DFT results

compound	symmetry	measured	functional	result
ordered Ga0.75Al0.25	P-6m2	-	PET-OMat-S (machine-learned potential)	mean atomic volume 18.5 Å³ per atom
Mn3Ga	Pm-3n	Mn3Ga (D0_22, I4/mmm): ordered moment = 3.29 μB (for Mn, 2b site, total magnitude, tilted 21 deg from c-axis, neutron diffraction)	DFT (PBEsol)	density of states within about 0.2 eV of the Fermi energy 1.426 states/eV per atom; spin polarization near the Fermi level 31.77 %; maximum atom-resolved spin moment 0.293 μB